Computed values

[r2SCAN meta-GGA] AlN (P6_3mc), periodically ordered alloy containing 1 Te_N per 8 N lattice sites, wurtzite phase, neutral Al8N7Te cell with P3m1 symmetry, under uniaxial tensile stress in the [0001] direction: total magnetization per 16-atom cell under 0% tensile strain = 1 Bohr magnetons, total magnetization per 16-atom cell under 1% tensile strain = 1 Bohr magnetons, total magnetization per 16-atom cell under 2.5% tensile strain = 1 Bohr magnetons, total magnetization per 16-atom cell under 5% tensile strain = 1 Bohr magnetons, total magnetization per 16-atom cell under 6.2% tensile strain = 1 Bohr magnetons, total magnetization per 16-atom cell under 7.5% tensile strain = 1 Bohr magnetons